Calculated properties

the titanium vanadium oxide TiVO4 (#65) (+3% (001) biaxial strain, out-of-plane dimension fixed) was studied in DFT-PBE, where its ⟨dNN⟩ equals 1.945 angstrom, its minimum first-shell distance around O equals 1.935 angstrom and its longest O–X distance (X = first-shell neighbor) equals 2.109 angstrom.
Li2LaIn (Fm-3m) (on the lattice of Li2MgIn) was studied in DFT-PBEsol, where its ⟨dNN⟩ equals 2.870 angstrom and its ⟨d⟩ from the La site to its 8 NNs equals 2.870 angstrom.
scandium aluminate (#8) (+1.5% (100) biaxial strain, out-of-plane dimension fixed) was studied in DFT-PBEsol, where its ⟨dNN⟩ equals 1.878 angstrom, its minimum first-shell distance around Al equals 1.826 angstrom and its longest Al–X distance (X = first-shell neighbor) equals 2.178 angstrom.
WTaS2Se2 (#156) (using the WVS2Se2 cell parameters) was studied in PBE+D3(BJ), where its ⟨dNN⟩ equals 2.471 angstrom and its ⟨d⟩ from the Ta site to its 6 NNs equals 2.471 angstrom.
the barium calcium niobium oxide BaCaNb2O6 (#225) (using the BaSrNb2O6 cell parameters) was studied in DFT-PBEsol, where its ⟨dNN⟩ equals 2.193 angstrom and its ⟨d⟩ from the Ca site to its 12 NNs equals 2.864 angstrom.
the titanium molybdenum tantalum selenide TiMo2TaSe8 (#25) (using the TiMo2TaS8 cell parameters) was studied in r²SCAN+rVV10, where its ⟨dNN⟩ equals 2.502 angstrom and its ⟨d⟩ from the Se site to its 3 NNs equals 2.513 angstrom.
Within DFT-PBEsol, the manganese cobalt lead germanide MnCo3PbGe3 (#146) (using the MnCo3PbSi3 cell parameters) is found to have a ⟨dNN⟩ of 2.354 angstrom and a ⟨d⟩ from the Ge site to its 8 NNs of 2.514 angstrom.
rubidium hydroxide (#63) (sheared by +1.5% between the [010] and [001] axes) was studied in DFT-r2SCAN, where its ⟨dNN⟩ equals 1.554 angstrom, its minimum first-shell distance around Rb equals 2.736 angstrom and its longest Rb–X distance (X = first-shell neighbor) equals 3.202 angstrom.
Ga3Al3NAs5 (#25) (+1.6% (001) biaxial strain, out-of-plane dimension fixed) was studied in DFT-PBE, where its ⟨dNN⟩ equals 2.407 angstrom, its minimum first-shell distance around Ga equals 2.203 angstrom and its longest Ga–X distance (X = first-shell neighbor) equals 2.486 angstrom.
Au3In2 intermetallic (#164) (+2.4% (0001) biaxial strain, out-of-plane dimension fixed) was studied in DFT-PBE, where its ⟨dNN⟩ equals 2.862 angstrom, its minimum first-shell distance around In equals 2.829 angstrom and its longest In–X distance (X = first-shell neighbor) equals 3.511 angstrom.
Al3Pd2 intermetallic (#164) (using the Al3Ni2 cell parameters) was studied in DFT-PBEsol, where its ⟨dNN⟩ equals 2.382 angstrom and its ⟨d⟩ from the Pd site to its 11 NNs equals 2.545 angstrom.
Within r²SCAN+D3(BJ), Bi2OTe2 (#129) (using the Bi2OSe2 cell parameters) is found to have a ⟨dNN⟩ of 2.618 angstrom and a mean radius of the first coordination shell around the tellurium site of 2.878 angstrom.
TaRuCo2 intermetallic (#123) (sheared by +1.8% between the [110] and [001] axes) was studied in DFT-PBE, where its ⟨dNN⟩ equals 2.619 angstrom, its minimum first-shell distance around Ru equals 2.619 angstrom and its longest Ru–X distance (X = first-shell neighbor) equals 2.652 angstrom.
Zr2Au2In intermetallic (#127) (using the Zr2Ni2In cell parameters) was studied in DFT-PBEsol, where its ⟨dNN⟩ equals 2.631 angstrom and its ⟨d⟩ from the Au site to its 9 NNs equals 2.697 angstrom.
VWO5 (Pmn21) (+2.4% biaxial strain in the (001) plane, other dimensions held) was studied in DFT-r2SCAN, where its ⟨dNN⟩ equals 1.790 angstrom, its minimum first-shell distance around W equals 1.751 angstrom and its longest W–X distance (X = first-shell neighbor) equals 2.256 angstrom.
SnSi3Ge4 (#38) (sheared by +1.2% between the [100] and [001] axes) was studied in DFT-PBE, where its ⟨dNN⟩ equals 2.449 angstrom, its minimum first-shell distance around Ge equals 2.401 angstrom and its longest Ge–X distance (X = first-shell neighbor) equals 2.612 angstrom.
Within DFT (LDA), a sheet of CeTe3 (-1% biaxial strain in its plane) is found to have a ⟨dNN⟩ of 3.097 angstrom, a thickness excluding van der Waals radii of 8.964 angstrom, a minimum first-shell distance around Te of 3.032 angstrom and a longest Te–X distance (X = first-shell neighbor) of 3.235 angstrom.
Within DFT-r2SCAN, the gallium scandium nitride Ga5Sc3N8 (#156) (using the Ga5Al3N8 cell parameters) is found to have a ⟨dNN⟩ of 1.899 angstrom and a ⟨d⟩ from the Sc site to its 4 NNs of 1.978 angstrom.
Within DFT-r2SCAN, ZrTi2Hf2N5 (R3m) (on the lattice of ZrTi2Nb2N5) is found to have a ⟨dNN⟩ of 2.174 angstrom and a ⟨d⟩ from the Hf site to its 6 NNs of 2.210 angstrom.
Ga2AlInAsBi3 (#8) (using the Ga2AlInAsSb3 cell parameters) was studied in DFT-PBEsol, where its ⟨dNN⟩ equals 2.569 angstrom and its ⟨d⟩ from the Bi site to its 4 NNs equals 2.702 angstrom.
Within r²SCAN+D3(BJ), In2Ga6Te3Se5 (P3m1) (+1.2% shear strain between [1-100] and [0001]) is found to have a ⟨dNN⟩ of 2.531 angstrom, a minimum first-shell distance around In of 2.625 angstrom and a longest In–X distance (X = first-shell neighbor) of 2.781 angstrom.
Within PBE+D3(BJ), gamma-indium monoselenide (-3% [0001] uniaxial strain, lateral dimensions fixed) is found to have a ⟨dNN⟩ of 2.655 angstrom, a minimum first-shell distance around Se of 2.654 angstrom and a longest Se–X distance (X = first-shell neighbor) of 2.656 angstrom.
the barium hafnium zirconium oxide Ba3HfZr2O9 (#65) (using the Ba3HfTi2O9 cell parameters) was studied in DFT-r2SCAN, where its ⟨dNN⟩ equals 2.190 angstrom and its ⟨d⟩ from the Zr site to its 6 NNs equals 2.033 angstrom.
Within DFT-PBE, Ti4CoNi3Si4 (Pm) (+2% biaxial strain in the (001) plane, other dimensions held) is found to have a ⟨dNN⟩ of 2.425 angstrom, a minimum first-shell distance around Si of 2.309 angstrom and a longest Si–X distance (X = first-shell neighbor) of 2.690 angstrom.
WHfS3Te (#156) (using the WMoS3Te cell parameters) was studied in rev-vdW-DF2, where its ⟨dNN⟩ equals 2.526 angstrom and its ⟨d⟩ from the Hf site to its 6 NNs equals 2.700 angstrom.
the barium calcium titanium oxide Ba2CaTi3O9 (#35) (using the Ba2SrTi3O9 cell parameters) was studied in DFT-PBEsol, where its ⟨dNN⟩ equals 2.056 angstrom and its ⟨d⟩ from the Ca site to its 12 NNs equals 2.795 angstrom.
the titanium aluminum nitride Ti3AlN4 (#221) (using the Sc3AlN4 cell parameters) was studied in DFT-PBEsol, where its ⟨dNN⟩ equals 2.197 angstrom and its ⟨d⟩ from the Ti site to its 6 NNs equals 2.197 angstrom.
Within DFT-PBEsol, HfVO4 (Cmmm) (+2.25% uniaxial strain along [001], other dimensions held) is found to have a ⟨dNN⟩ of 1.966 angstrom, a minimum first-shell distance around V of 1.917 angstrom and a longest V–X distance (X = first-shell neighbor) of 1.986 angstrom.
Within DFT-PBE, a 2D sheet of TiSeTe (using the ZrSeTe cell parameters) is found to have a ⟨dNN⟩ of 2.676 angstrom, a thickness excluding van der Waals radii of 3.052 angstrom and a ⟨d⟩ from the Ti site to its 6 NNs of 2.722 angstrom.
A sheet of CdCuBr4 was studied in DFT-PBE, where its ⟨dNN⟩ equals 2.603 angstrom, its thickness excluding van der Waals radii equals 3.016 angstrom, its unit-cell parameter a equals 3.995 angstrom, its unit-cell edge length b equals 6.677 angstrom and its ⟨d⟩ from the Cu site to its 6 NNs equals 2.649 angstrom.
Within rev-vdW-DF2, Ge2SbGaTe5 (#156) (+2.4% [0001] uniaxial strain, lateral dimensions fixed) is found to have a ⟨dNN⟩ of 2.933 angstrom, a minimum first-shell distance around Sb of 3.007 angstrom and a longest Sb–X distance (X = first-shell neighbor) of 3.191 angstrom.
Within PBE+D3(BJ), Rb2CaH2Cl2 (#123) (using the K2CaH2Cl2 cell parameters) is found to have a ⟨dNN⟩ of 2.634 angstrom and a ⟨d⟩ from the Rb site to its 8 NNs of 3.167 angstrom.